Calculated properties

When Pd5Ni7Ti2Sc2 in I-42m, #121 (under biaxial strain of -3% in the (001) plane) is calculated with r2SCAN, the average DOS within approximately ±0.4 eV of the Fermi level is 0.666 states/eV per atom, the strain energy is 19.66 meV/atom and the ⟨σ∥⟩ (tension positive) is -8.358 GPa.